DFT results

Calculations on an O atom (neighbours Ga at 1.81 Å (which has 4 O), Ga at 1.84 Å (4 O), In at 2.21 Å (6 O); H at 2.24 Å; 2.24 Å from the defect) at an O vacancy holding two H (charge 0; as two H on metals; the missing O was bonded to 2 In and 1 Zn; nearest metals In at 2.0 Å, In at 2.1 Å, Zn at 2.2 Å, Ga at 2.9 Å and Zn at 3.3 Å) in non-crystalline InGaZnO4 formed by cooling at 3 kelvin per picosecond with HSE06 ΔSCF on r²SCAN geometries (remark: not checked against measurements; a learned potential made the glass) yield a core-level O 1s binding-energy shift (relative to its element's mean in the defect-free film) of -0.06 eV.